Computed values

r²SCAN, intrinsic part, bands filled at 300 K gives Th3IrTe2 [P4/mmm] (remark: without its moments) a spin Hall conductivity in r2SCAN of -192 ħ/e S/cm and a spin Hall conductivity in r2SCAN with the spin along its own flow of 206 ħ/e S/cm.
r²SCAN, intrinsic part, bands filled at 300 K predicts that V2B [I4/mcm] has a spin Hall conductivity in r2SCAN of -204 ħ/e S/cm.
r²SCAN, intrinsic part, bands filled at 300 K predicts that Hf1 N5 Zr4 [R-3m] has a spin Hall conductivity in r2SCAN of -59 ħ/e S/cm and a spin Hall conductivity in r2SCAN with the spin along its own flow of 42 ħ/e S/cm.
r²SCAN, intrinsic part, bands filled at 300 K predicts that Ag3 Au2 Ba3 [P-62m] has a spin Hall conductivity in r2SCAN of 114 ħ/e S/cm and a spin Hall conductivity in r2SCAN with the spin along its own flow of 124 ħ/e S/cm.
r²SCAN, intrinsic part, bands filled at 300 K predicts that HfNiBi [F-43m] has a spin Hall conductivity in r2SCAN of -84 ħ/e S/cm and a spin Hall conductivity in r2SCAN with the spin along its own flow of 0 ħ/e S/cm.
r²SCAN, intrinsic part, bands filled at 300 K predicts that HfGe [Pnma] has a spin Hall conductivity in r2SCAN of -1236 ħ/e S/cm and a spin Hall conductivity in r2SCAN with the spin along its own flow of 179 ħ/e S/cm.
r²SCAN, intrinsic part, bands filled at 300 K gives S4 V5 [I4/m] a spin Hall conductivity in r2SCAN of -127 ħ/e S/cm and a spin Hall conductivity in r2SCAN with the spin along its own flow of 123 ħ/e S/cm.
r²SCAN, intrinsic part, bands filled at 300 K predicts that Re1 Ta6 W3 [P2<sub>1</sub>/m] has a spin Hall conductivity in r2SCAN of -394 ħ/e S/cm.
r²SCAN, intrinsic part, bands filled at 300 K gives Hf5Sn2 [Ibam] a spin Hall conductivity in r2SCAN of -13 ħ/e S/cm and a spin Hall conductivity in r2SCAN with the spin along its own flow of 18 ħ/e S/cm.
r²SCAN, intrinsic part, bands filled at 300 K predicts that YZnGe [P63/mmc] has a spin Hall conductivity in r2SCAN of -4 ħ/e S/cm.
r²SCAN, intrinsic part, bands filled at 300 K gives Cu1 Ir4 [R-3m] a spin Hall conductivity in r2SCAN of 824 ħ/e S/cm and a spin Hall conductivity in r2SCAN with the spin along its own flow of 170 ħ/e S/cm.
r²SCAN, intrinsic part, bands filled at 300 K predicts that Si2 Te1 [Cmcm] has a spin Hall conductivity in r2SCAN of 2 ħ/e S/cm and a spin Hall conductivity in r2SCAN with the spin along its own flow of 22 ħ/e S/cm.